Computed values

According to HSE06 hybrid DFT, Mg2Ga10B3N3P12 in P1 (close pair) has a calculated width of the largest electronic gap close to EF of 0.759 eV, a calculated HOMO-LUMO energy gap ΔEHL of 0.000 eV and a highest spin magnetic moment among all atomic sites of 0.000 μB. According to rMS-RPBEl, AgAuSn8 in P2/c has a D(E) averaged from about 0.4 eV below to about 0.4 eV above EF of 0.429 states/eV per atom. At the r2SCAN meta-GGA level, a hexagonal Ge2IrMg4Rh(11-20) slab in P-6m2, #187 (10.7 Å film) shows a surface energy σ of 1.29 J m-2. At the r2SCAN meta-GGA level, a neutral Si vacancy in orthorhombic Cu2HgSe2SiTe2 in Fmm2, #42 (32-atom cell) shows an average outward displacement of the defect's nearest neighbors of -0.077 Å and a max. displacement of host atoms of 0.453 Å. According to GGA-PBEsol, tetragonal antiperovskite AsCr3N (remark: doubtful) has a magnetization M of 0.10 μB per atom. According to BLYP, neutral interstitial Cu in tetragonal CuSc4Zr in P4/mmm, #123 (24-atom cell, from the pure elements) (remark: doubtful: it includes the strain energy of another functional's geometry) has a ΔEf of 0.49 eV. According to HSE06 hybrid DFT, an orthorhombic Ba2Bi2Zn(1 0 0) slab in Cmc21, #36 (9.7 Å film) has an EA of 2.90 eV. According to r2SCAN+rVV10, a neutral Hg vacancy (site 3 of 3) in monoclinic Hg3S8Zn5 in Pm, #6 (32-atom cell) (remark: doubtful: the moment doesn't fit the electron count, so bands are partly filled on this k-mesh) has a total spin magnetic moment of the cell of 1.171 μB and a highest spin magnetic moment among all atomic sites of 0.208 μB.